{"formula": "F-43m BAs with [S_As] = 1.1×10²¹ cm⁻³ (3.12% of As sites)", "case": "periodically doped with neutral impurities, r2SCAN cell parameters from before doping, excluding SOC", "xc": "TASK on r2SCAN geometries", "remark": "not checked against measurements", "Fermi energy measured from the bottom of the conduction band [eV]": 0.293}
{"formula": "cubic In2O3 (space group Ia-3) in which Re replaces 3.12% of the In atoms (9.5×10²⁰ cm⁻³)", "case": "neutral dopant in a periodic supercell, site coordinated by 6 O, undoped r2SCAN lattice parameters, site symmetry -3, without SOC", "xc": "DFT (r2SCAN)", "remark": "not checked against measurements", "penetration of the Fermi level into the rigid conduction band of the undoped host filled with as many electrons [eV]": 1.207, "DOS(EF) of the pristine host under equivalent rigid-band electron doping [per eV per cm³]": 1.6e+21}
{"formula": "anatase TiO2 (I41/amd) with Cl on 3.12% of the O sites (1.8×10²¹ cm⁻³)", "case": "periodic array of neutral dopants, at the undoped r2SCAN lattice, site symmetry m, no spin-orbit coupling", "xc": "HSE06 on r2SCAN geometries", "remark": "not checked against measurements; the Fermi level is uncertain", "Fermi energy measured from the bottom of the conduction band [eV]": 0.516}
{"formula": "ZnO (P63mc) with Sc on 1.39% of the Zn sites (5.9×10²⁰ cm⁻³)", "case": "periodic array of neutral dopants, at the undoped r2SCAN lattice, no spin-orbit coupling", "xc": "LAK on r2SCAN geometries", "remark": "not checked against measurements", "Fermi energy measured from the bottom of the conduction band [eV]": 0.821}